Simulation summary

## copper iron chloride Cu₂FeCl₆ (P1̄)
HSE06 hybrid DFT results
calculated Eg^dir: 1.32 eV